{"compound": "CH3C(O)O on Pt(111)", "method": "rev-vdW-DF2", "net QTAIM charge on the adsorbate [e]": -0.39, "adsorption-induced work function change at a coverage of one adsorbate per 1.29 nm² [eV]": -0.64, "top harmonic vibrational frequency of the adsorbed species [cm⁻¹]": 3075}
{"compound": "Al(CH3)Cl2* → AlCl2* + CH3* on Al/Ru-terminated RuAl(110)", "method": "r2SCAN+rVV10//rev-vdW-DF2", "remark": "the same calculation in rev-vdW-DF2 missed its lab check; the slab's lower magnetic state isn't used", "E_a from the adsorbed reactant [eV]": 0.30, "transition-state energy relative to the gas-phase reactant [eV]": -2.12}
{"compound": "Ti_Al at the NiAl(110)//Ru(0001) CSL interface", "system": "solute replacing Al at its most open site, area per solute 0.93 nm², 8:15 surface unit-cell matching, misorientation 30°, Ru ε = -0.2% / -2.2%", "method": "r2SCAN", "remark": "not checked against measurements; an idealized interface, with no sites tried inside the Ru", "solute segregation energy, referenced to a substitutional site in bulk NiAl (negative values favour segregation) [eV]": -0.35}
{"compound": "monoclinic ZrO2(010) between TiN(001) electrodes with 5.5 more O per nm²", "system": "added O atom (bonded to 3 Zr at 2.08 to 2.10 Å; 4.3 Å into the monoclinic ZrO2(010) from the electrode's outer plane) at interstitial O (4.3 Å into the monoclinic ZrO2(010) from the electrode's outer plane) in a stack", "method": "PBEsol ΔSCF on r2SCAN geometries", "remark": "atoms' shifts narrowly missed their lab check; one small model of the interface; includes a wider rearrangement of the stack; the oxide's binding energies are probably too high", "O 1s BE (vs. E_F, calibrated to one measured line) [eV]": 530.54}
{"compound": "prereaction complex for gas-phase formation of MoH(OH)Br4 from MoBr4 and H2O by oxidative addition (OA)", "system": "multiplicity = 3", "method": "PBE0-D3(BJ)//ωB97X-D3(BJ)", "remark": "not checked against measurements", "enthalpy change from the free reactants at 298 K [kJ mol⁻¹]": -53.8}
{"compound": "bare Pd(111)", "system": "C atom (bonded to H, O and 2 C) of intact adsorbed iPrOH, coverage 0.95 per nm²", "method": "PBEsol ΔSCF on r2SCAN+rVV10 geometries", "remark": "not checked against measurements", "core-level C 1s binding-energy shift (relative to C bonded to H, O and 2 C in gaseous iPrOH, after adding the adsorbate-free surface's work function) [eV]": -0.69}
{"compound": "surface-hydroxylated m-HfO2(-111) (2.3 OH_t and 2.3 OH_br per nm²)", "system": "C atom (in C3NiO3; bonded to O and Ni, and to Hf of the surface) of the adsorbed product of the step Ni(CO)4 → Ni(CO)3* + CO, surface concentration Γ = 0.76 nm⁻²", "method": "HSE06 ΔSCF on r2SCAN+rVV10 geometries", "remark": "not checked against measurements; the product may have lower forms; less sure, as electrons probably drifted into a level that the hole pulls down", "C 1s binding energy shift relative to C bonded to O and Ni in gas-phase Ni(CO)4 [eV]": -1.66}
{"compound": "extra oxygen atom in an interstitial position near the SiO2/SiC(1-100) boundary (4H polytype)", "system": "5.5 Å into 4H-SiC from interface 2, bonded to 1 C + 1 Si at charge 0 and to 4 Si at charge -2", "method": "r2SCAN", "remark": "one site in one model; its depth differs with its charge; the same calculation in HSE06 missed its lab check", "0/-2 trap level above the valence band edge of 4H-SiC [eV]": 2.07}
{"compound": "ordered Ga0.125Al0.875N", "space_group": "Cm", "system": "scandium replacing gallium, alloy with ordered site occupancies", "method": "DD-RSH-CAM", "remark": "less sure for a partly filled d or f shell", "(+/0) thermodynamic transition level above the valence band edge [eV]": 0.32, "(+/0) thermodynamic transition level below the conduction band edge [eV]": 5.66}
{"compound": "amorphous SiBCN with 8% H (modelled as Si28B24N54C8H10)", "system": "one Xe atom", "method": "transition-state theory on r2SCAN on r2SCAN+rVV10 geometries", "remark": "not checked against measurements; the glass is a bond-switching model; uncertain by an order of magnitude or more; a real film may be far more permeable; in some cells what the saddle joins is unconfirmed, or a structure isn't fully relaxed, or the barrier is only a lower bound for its path, or one of the path's saddles is unconfirmed, so the barrier may be too low", "base-10 logarithm of the dilute-gas permeability P in mol/(m s Pa) at 25 °C, median across 5 cells": -78.5, "base-10 logarithm of the dilute-gas permeability P in mol/(m s Pa) at 200 °C, median across 5 cells": -54.9, "base-10 logarithm of the dilute-gas permeability P in mol/(m s Pa) at 400 °C, median across 5 cells": -42.9}
{"compound": "Si(100)-(2×1), with one NH2 and one H on each dimer, and every NH2 on the same side of the row", "system": "band of the Si-N stretch of NH2 bonded to Hf and Si (one mode per cell) at the reacting site after the step N-H* + Hf(NEtMe)4 → N-Hf(NEtMe)3* + HNEtMe, 1.2 nm² cell", "method": "rev-vdW-DF2", "remark": "the product may have lower forms", "harmonic frequency ω [cm⁻¹]": 687}
{"compound": "In-Ga-Zn oxide (amorphous, 3:2:1 metal atomic ratio)", "system": "O atom (bonded to 3 In; 3.18 Å from the defect) at an O vacancy (charge +2; the missing O was bonded to 3 In and 1 Ga; nearest metals In at 2.3 Å, In at 2.4 Å, Ga at 2.4 Å, In at 2.5 Å and Ga at 3.7 Å)", "method": "r2SCAN", "remark": "not checked against measurements; a learned potential made the glass; without the cell's charged background, about 0.2 eV higher per unit of positive charge; with the core hole its sign may differ", "initial-state chemical shift of the O 1s binding energy from its mean in the defect-free film [eV]": -1.01, "initial-state O 1s core-level binding energy shift relative to the same atom in the defect-free structure [eV]": 0.15}